pristine Cu(111), trichloro(cyclopentadienyl)hafnium adsorbed on a full inhibitor layer of butanethiol (bound by BuSH → C4H9S* + ½ H2; 6.1 per nm²), less one molecule per cell,, 1.48 nm² surface unit cell by r2SCAN+rVV10 → shortest distance from the molecule's Cl to an inhibitor's H 2.88 Å, height of the precursor's Hf above the undisturbed layer's top heavy atom 1.9 Å, net Bader charge of the adsorbed molecule 0.01 e
pristine W(110), MoOCl4 adsorbed on a full inhibitor layer of trimethoxy(propyl)silane (bound by Si(nPr)(OMe)3 → SiC5H13O2* + CH2O* + ½ H2; 2.0 per nm²), 1.48 nm² surface unit cell by r2SCAN+rVV10 (remark: the adsorbed precursor is ionized, so this holds only at about one per cell) → shortest distance from the molecule's Cl to an inhibitor's H 2.76 Å, height of the precursor's Mo above the undisturbed layer's top heavy atom 0.1 Å, net Bader charge of the adsorbed molecule -0.89 e
pristine Ru(0001), trichloro(cyclopentadienyl)hafnium adsorbed on a full inhibitor layer of acetic acid (bound by AcOH → C2H3O2* + ½ H2; 7.6 per nm²), less one molecule per cell,, 1.57 nm² surface unit cell by r2SCAN+rVV10 → shortest distance from the molecule's Cl to an inhibitor's H 2.55 Å, height of the precursor's Hf above the undisturbed layer's top heavy atom 2.8 Å, net Bader charge of the adsorbed molecule 0.02 e